Computed values

At the B3LYP-D4/C-PCM level, TS2 (Hf(OH)3-OHf(OH)3 + HF, Hf–O cleavage, HfO2 cluster model, aq.) (4 further explicit waters, etchant at 1 mol/L, a path on which the metal first binds the new group; at this point: 2 H transfers) shows a length of the Hf–O bond to the leaving group of 2.316 Å and a magnitude of the imaginary vibrational frequency of 721 cm⁻¹.